Simulation summary

compound	space group	method	remark	result
O5 Pa1 V1	Pbcm	HSE06	-	volume 13.3 Å³ per atom
Ni2 O9 V4	Cc	r2SCAN+U with the gap of HSE06, with independent particles	-	film's extinction coefficient k at 365 nm 0.17; film's refractive index n at 365 nm 2.18
Dy6 Ir1 O12	R-3	HSE06	4f levels left out	calculated least direct gap 2.16 eV
chalcopyrite MgGeAs2	-	r2SCAN+rVV10 with independent particles and HSE06's gap, where absorption reaches 1 per μm	-	photon energy at which absorption reaches 1 per μm 1.78 eV